Calculated properties

Nd2CuO4 in Cmce by DFT (r2SCAN) -> distance to the next valence band of its spin 0.31 eV
KLiPuSe3 in Cmcm by r2SCAN+rVV10 -> distance to the next valence band of its spin 0.00 eV
Ca1 F8 Li2 Rh1 in Cmmm, orthorhombic by DFT (r2SCAN) -> distance to the next valence band of its spin 0.34 eV
Ba1 Cl2 Eu1 F2 in P4mm, tetragonal by DFT (r2SCAN) -> distance to the next valence band of its spin 0.00 eV
Ag3 Ca2 Se6 U1 in C2/m, monoclinic by r2SCAN+rVV10 -> distance to the next valence band of its spin 0.00 eV
Cs3 Np1 Sc2 Te6 in C2/m, monoclinic by r2SCAN+rVV10 -> distance to the next valence band of its spin 0.14 eV
Br4 Hg2 Pa1 in C2/m, monoclinic by r2SCAN+rVV10 -> distance to the next valence band of its spin 0.10 eV
O8 Pd1 S2 Sr1 in R-3, rhombohedral by DFT (r2SCAN) -> distance to the next valence band of its spin 0.09 eV
SrCrCmZrO6 in R3m by r2SCAN+U -> distance to the next valence band of its spin 0.10 eV
Cl1 Np1 S1 in Pmmn, orthorhombic by r2SCAN+rVV10 -> distance to the next valence band of its spin 0.14 eV
alpha-MnS in Fm-3m, cubic by DFT (r2SCAN) -> distance to the next valence band of its spin 0.00 eV
Br1 Cu1 La1 O7 Ta2 in P4/mmm, tetragonal by DFT (r2SCAN) -> distance to the next valence band of its spin 0.88 eV
Ac3AgCo2O9 in Cc by r2SCAN+U -> distance to the next valence band of its spin 0.04 eV